Al_Si near the nitrided SiO2/4H-SiC(11-20) interface, 2.1 Å deep in the 4H-SiC, measured from interface 1 | DFT (r2SCAN) (remark: one site in one model; shallow levels aren't counted) | equilibrium charge state for EF = E_VBM of 4H-SiC: 0.00 e | q at EF = E_CBM (4H-SiC): -1 e